Q: What does DFT (LDA) give for Cd2Nb in Fddd?
A: The density of states within about 0.4 eV of the Fermi level is 0.634 states/eV per atom.

Task: estimate the PET-OMat-S (machine-learned potential) result for K2BiSbS4 in C2/m.
Answer: lowest optical phonon at the zone centre (negative if imaginary) -48.09 cm⁻¹